Computed values

When an inhibitor layer of butylphosphonic acid (bound by BuPO3H2 + OH* → PC4H10O3* + H2O) on amorphous Al2O3 film surface with an areal OH density of 7.2/nm² (1.11 nm² periodic slab model) is calculated with r2SCAN+rVV10 (remark: this method missed its lab check on layers' densities and losses; one patch of a glass that a learned potential made; the slab has a lower form), the reaction energy per added molecule (from 5.4 to 6.3 per nm²) is 3.89 eV.